{"formula": "Sc2CrAgC", "sg": "P4/mmm", "xc": "r2SCAN", "number of 3d electrons per scandium atom in filled states": 1.8, "centroid of the occupied Sc 3d PDOS (E_F = 0) [eV]": -1.97, "number of 3d electrons per chromium atom in filled states": 4.9, "centroid of the occupied Cr 3d PDOS (E_F = 0) [eV]": -2.11, "number of 4d electrons per silver atom in filled states": 9.7, "centroid of the occupied Ag 4d PDOS (E_F = 0) [eV]": -4.92}
{"formula": "PdAuZnAl", "sg": "P4mm", "xc": "r2SCAN", "number of 4d electrons per palladium atom in filled states": 9.5, "centroid of the occupied Pd 4d PDOS (E_F = 0) [eV]": -3.81, "number of 5d electrons per gold atom in filled states": 9.7, "centroid of the occupied Au 5d PDOS (E_F = 0) [eV]": -5.55, "number of 3d electrons per zinc atom in filled states": 10, "centroid of the occupied Zn 3d PDOS (E_F = 0) [eV]": -7.79}
{"formula": "NaMn(CN)3", "sg": "R-3", "xc": "r2SCAN", "number of 3d electrons per manganese atom in filled states": 5.5, "mean energy of the filled manganese 3d states measured from the valence band edge [eV]": -2.31, "number of 2p electrons per carbon atom in filled states": 2.4, "mean energy of the filled carbon 2p states measured from the valence band edge [eV]": -4.66, "number of 2p electrons per nitrogen atom in filled states": 3.8, "mean energy of the filled nitrogen 2p states measured from the valence band edge [eV]": -4.66}
{"formula": "K2AtCl", "sg": "R-3m", "xc": "r2SCAN+rVV10", "number of 3p electrons per potassium atom in filled states": 6.0, "mean energy of the filled potassium 3p states measured from the valence band edge [eV]": -12.86, "number of 6p electrons per astatine atom in filled states": 5.7, "mean energy of the filled astatine 6p states measured from the valence band edge [eV]": -0.80, "number of 3p electrons per chlorine atom in filled states": 5.8, "mean energy of the filled chlorine 3p states measured from the valence band edge [eV]": -2.34}
{"formula": "MgFePd2", "sg": "P4/mmm", "xc": "r2SCAN", "number of 3d electrons per iron atom in filled states": 6.5, "centroid of the occupied Fe 3d PDOS (E_F = 0) [eV]": -3.79, "number of 4d electrons per palladium atom in filled states": 9.5, "centroid of the occupied Pd 4d PDOS (E_F = 0) [eV]": -3.52}
{"formula": "YAg8", "sg": "I4/mmm", "xc": "r2SCAN", "number of 4d electrons per yttrium atom in filled states": 2.1, "centroid of the occupied Y 4d PDOS (E_F = 0) [eV]": -2.86, "number of 4d electrons per silver atom in filled states": 9.8, "centroid of the occupied Ag 4d PDOS (E_F = 0) [eV]": -5.00}
{"formula": "MgZrPtZn", "sg": "F-43m", "xc": "r2SCAN", "number of 4d electrons per zirconium atom in filled states": 3.6, "centroid of the occupied Zr 4d PDOS (E_F = 0) [eV]": -2.22, "number of 5d electrons per platinum atom in filled states": 9.1, "centroid of the occupied Pt 5d PDOS (E_F = 0) [eV]": -3.61, "number of 3d electrons per zinc atom in filled states": 10, "centroid of the occupied Zn 3d PDOS (E_F = 0) [eV]": -7.47}
{"formula": "Ba2NiTe4O10Cl2", "sg": "P-1", "xc": "r2SCAN+U", "number of 5p electrons per barium atom in filled states": 5.9, "mean energy of the filled barium 5p states measured from the valence band edge [eV]": -10.54, "number of 3d electrons per nickel atom in filled states": 8.2, "mean energy of the filled nickel 3d states measured from the valence band edge [eV]": -2.55, "number of 5s electrons per tellurium atom in filled states": 1.4, "mean energy of the filled tellurium 5s states measured from the valence band edge [eV]": -8.21}